At the r²SCAN+U level, Ba2CoPtO6 (P-3m1, no. 164) shows a magnitude of ms(Co) with SOC of 1.05 μ_B.
At the r²SCAN+rVV10 level, RbLuMnSe3 (Cmcm, no. 63) shows a net magnetization of 0.00 μB/atom.